Task: estimate the hybrid DFT (HSE06) result for interstitial O next to interstitial O in monoclinic HfO2 (P21/c) (charge -1, spin 1/2, about C1 symmetry, nucleus: Hf with 7 O at 2.05 to 2.25 Å, 3.02 Å from the atom with the most spin) (remark: this charge is never the stable one; the isotropic part lacks core polarization).
Answer: ¹⁷⁷Hf principal hyperfine coupling constant (smallest in magnitude) -10.7 MHz, intermediate-magnitude principal value of the ¹⁷⁷Hf hyperfine tensor -11.3 MHz and hafnium-177 hyperfine interaction tensor eigenvalue farthest from zero -12.2 MHz